Simulation summary

B3LYP-D4/C-PCM gives the third intermediate in the aqueous cleavage of the Si-N bond of Si(NH2)3-NH2 (a cluster model of silicon nitride) by HF with H3O⁺ (3 further explicit waters, etchant at 1 mol/L, its parts already together, associative path; at this point: adduct) a length of the Si–N bond to the leaving group of 1.869 Å, a d(Si–O) of the new bond of 1.633 Å and a ∠(new bond, bond to LG) of 112 deg.
B3LYP-D4/C-PCM predicts that the first transition state in the aqueous cleavage of the Si-N bond of Si(NHSiH3)2(OH)-NHSiH3 (a cluster model of silicon nitride) by water (helped by H2SO4) (3 further explicit waters, etchant at 1 mol/L, its parts already together, associative path; at this point: Si-O forms) has a length of the Si–N bond to the leaving group of 1.873 Å, a magnitude of the imaginary wavenumber of 48 cm-1, a forming Si–O bond distance of 2.598 Å and an angle between the incoming and leaving groups at the reaction center of 176 deg.
B3LYP-D4/C-PCM predicts that the fourth transition state in the aqueous cleavage of the Si-N bond of SiH(NH2)2-NHSiH3 (a cluster model of hydrogen-rich nitride or polysilazane) by H3PO4 (3 further explicit waters, etchant at 1 mol/L, associative path; at this point: H transfer) has a length of the Si–N bond to the leaving group of 1.874 Å and a magnitude of the imaginary wavenumber of 404 cm-1.
ωB97X-D3(BJ) predicts that the gas-phase reaction Si(CH3)3(N(CH3)2) + Si(OCH3)(OSiH3)3 → Si(CH3)3(OSi(OSiH3)3) + N(CH3)3 (second reactant: a molecular model of a methoxy group; surface modeled: silica) has a Si–N bond distance (reacting bond, first reactant) of 1.74 Å, a MBO(Si–N) for the reacting bond in the first reactant of 1.07, a q(Si) (Hirshfeld, reactant 1) of 0.41 e, a reacting C-O bond distance in reactant 2 of 1.42 Å, a MBO of the reacting C–O bond in reactant 2 of 0.87 and a Hirshfeld atomic charge q(C) in the second reactant of -0.02 e.
B3LYP-D4/C-PCM predicts that the second intermediate formed during Si–N scission of the Si3N4 model cluster Si(NH2)2F-NHSiH3 by HF2⁻ in water (3 further explicit waters, etchant at 1 mol/L, associative path; at this point: adduct) has a length of the Si–N bond to the leaving group of 1.831 Å.
B3LYP-D4/C-PCM predicts that intermediate 1 for Si-N scission in Si(NH2)2(OH)-NHSiH3 (Si3N4 cluster model) by aqueous H2PO4⁻ (3 further explicit waters, etchant at 1 mol/L, associative path; at this point: adduct) has a length of the Si–N bond to the leaving group of 1.735 Å.
B3LYP-D4/C-PCM gives the sixth intermediate in the aqueous cleavage of the Si-N bond of Si(NH2)2(OH)-NHSiH3 (a cluster model of silicon nitride) by water (helped by H2PO4⁻) (3 further explicit waters, etchant at 1 mol/L, associative path; at this point: adduct) a length of the Si–N bond to the leaving group of 1.745 Å.
B3LYP-D4/C-PCM predicts that the second intermediate in the aqueous cleavage of the Si-N bond of Si(OH)2-NH in the ring Si(OH)2NH(SiH2NH)2 (a cluster model of silicon nitride) by HF with H3O⁺ (3 further explicit waters, etchant at 1 mol/L, its parts already together, associative path; at this point: adduct) has a length of the Si–N bond to the leaving group of 2.005 Å, a d(Si–F) of the new bond of 1.680 Å and a ∠(new bond, bond to LG) of 176 deg.
B3LYP-D4/C-PCM gives the second intermediate species in hydrolytic Si–N bond scission aided by NH3 in Si(NH2)3-N(SiH3)2 (a molecular model of silicon nitride) in aqueous medium (3 further explicit waters, etchant at 1 mol/L, associative path; at this point: adduct) a length of the Si–N bond to the leaving group of 1.777 Å, a d(Si–O) of the new bond of 1.748 Å and a ∠(new bond, bond to LG) of 99 deg.
B3LYP-D4/C-PCM predicts that the fifth transition state in the aqueous cleavage of the Si-N bond of Si(NH2)F2-NH2 (a cluster model of silicon nitride) by HF with H3O⁺ (3 further explicit waters, etchant at 1 mol/L, its parts already together, associative path; at this point: Si-N breaks) has a length of the Si–N bond to the leaving group of 3.027 Å and a magnitude of the imaginary wavenumber of 140 cm-1.
ωB97X-D3(BJ) gives an intermediate of the gas-phase protolysis SiH3N(CH3)2 + HI → SiH3I + HN(CH3)2 (singlet, whose only reacting bonds are the old Si-N and the new H-N) a Si-N bond length (bond that breaks during the reaction) of 1.85 Å, a MBO of the Si–N bond that breaks in the reaction of 0.80, a H-I bond length (bond that breaks during the reaction) of 2.25 Å, a MBO of the H–I bond that breaks in the reaction of 0.33, a Si–I separation for the bond created by the reaction of 3.30 Å and a Mayer bond order for the silicon–iodine bond established in the course of the reaction of 0.24.
B3LYP-D4/C-PCM gives the fifth transition state in the aqueous cleavage of the Si-N bond of Si(NH2)2(OH)-NHSiH3 (a cluster model of silicon nitride) by HF with H3O⁺ (3 further explicit waters, etchant at 1 mol/L, its parts already together, associative path; at this point: Si-N breaks) a length of the Si–N bond to the leaving group of 2.977 Å and a magnitude of the imaginary wavenumber of 46 cm-1.